compound	symmetry	system	functional	remark	result
Sr3Ca3As4Bi2	P-62m	-	HSE06	-	computed E$_g$^dir 1.085 eV
Co3Rh2PtNi2	Cm	-	HSE06	-	computed band gap E$_g$ 0.00 eV
CrMoSb$_4$	No. 8	-1.2% isotropic strain within the (001) plane	HISS	-	net magnetization 0.00 Bohr magnetons per atom
Ni$_3$PtV$_2$	No. 123	-	PBEsol	-	density of states within about 0.2 eV of the Fermi energy 1.219 states/eV per atom; VRH shear modulus G 88.15 GPa; E$_{Hill}$ 235.6 GPa; single-crystal elastic constant C11 407.1 GPa; single-crystal elastic constant C12 131.7 GPa; single-crystal elastic constant C13 187.8 GPa
Ag$_3$Li	No. 221	constrained to the PtAg$_3$ lattice	PBEsol	-	⟨d$_{NN}$⟩ 2.834 Å; mean distance between the lithium site and the 12 closest atoms 2.834 Å
pyrite-type GeN2	Pa-3	-1% biaxial strain in the (001) plane	r²SCAN	-	m$_h$* (harmonic average over directions) 0.509 m_e; strain energy E$_s$ 3.786 meV/atom; mean in-plane normal stress in the tension-positive convention -6.665 GPa
Pd$_5$ReSi	No. 123	-	PBEsol	-	net magnetization 0.27 Bohr magnetons per atom
Li$_2$MnS$_4$Sn	No. 7	-	r2SCAN+rVV10	-	m$_h$* (harmonic average over directions) 0.895 m_e; largest local magnetic moment (spin contribution) 4.351 Bohr magnetons
CMgSeSn	No. 39	-	MACE-MPA-0 (machine-learned potential)	-	average volume per atom 20.7 A^3/atom
Rb2IrCl2Br4	I4/mmm	-	SevenNet-0 (machine-learned potential)	without LO-TO splitting	ω$_{max}$(Γ) 294 cm-1
MnRu$_3$Ta$_2$	No. 123	-	WC	-	average volume per atom 14.9 A^3/atom
AuCrPd$_6$	No. 123	-	PBEsol	not the ground state; without LO-TO splitting	ω$_{max}$(Γ) 221 cm-1
CrIr$_6$V	No. 123	-	SevenNet-l3i5 (machine-learned potential)	-	average volume per atom 14.1 A^3/atom
AgAuLa$_6$O$_{12}$	No. 12	-1.5% isotropic strain within the (001) plane	HSE06	-	computed band gap E$_g$ 2.69 eV
Co$_7$Mn	No. 225	-1% isotropic strain within the (110) plane	r²SCAN	-	net magnetization 1.91 Bohr magnetons per atom
PtCu6	Fmmm	-	EAM (force field)	-	average volume per atom 12.6 A^3/atom
C$_8$H$_{12}$S$_4$	No. 2	at 0.5 gigapascals	HSE06+D3	-	cell length a 6.482 Å; cell parameter along the b axis 6.631 Å; lattice constant c 6.899 Å; density ρ 1.508 g cm⁻³; ⟨d$_{NN}$⟩ 1.247 Å; shortest S–X distance (X in the first shell) 1.354 Å
Ag$_5$Zn$_4$	No. 139	-	PBEsol	-	average volume per atom 15.5 A^3/atom
Ni$_5$Ru$_3$	No. 65	-	mBEEF	doubtful: it includes the strain energy of another functional's geometry	formation energy per atom 0.18 eV per atom
Co$_5$Ir	No. 123	-	r²SCAN	-	net magnetization 1.67 Bohr magnetons per atom
RuPtRhAl	F-43m	on the lattice of RuPtNiAl	HSEsol	-	computed band gap E$_g$ 0.00 eV
MnRu$_4$Si$_3$	No. 139	constrained to the MnRu$_4$Ge$_3$ lattice	PBEsol	-	net magnetization 0.00 Bohr magnetons per atom
Ba$_2$HgMoO$_6$	No. 225	-	MACE-MPA-0 (machine-learned potential)	without LO-TO splitting	ω$_{max}$(Γ) 770 cm-1
BiTiZr$_2$	No. 63	-0.75% strain applied along the [001] axis	PET-OMat-S (machine-learned potential)	doubtful: it relaxed to a cell whose proportions differ from the given one's by over 8%	average volume per atom 23.1 A^3/atom